Computed values

The V_S defect in Ruddlesden-Popper Ba2ZrS4 (Wyckoff 4e, x = 0, y = 0, z = 0.16) was studied in r²SCAN+rVV10 with HSE06 band edges (remark: further charges may be stable; The perfect crystal gains by a distortion that a defect or a carrier set off in another calculation, so it is probably unstable at 0 K, and these numbers are for the undistorted form), where its transition level above valence band (+2/+1) equals 1.34 eV, its transition level below conduction band (+2/+1) equals 0.01 eV, its transition level above valence band (+1/0) equals 1.35 eV and its transition level below conduction band (+1/0) equals 0.00 eV.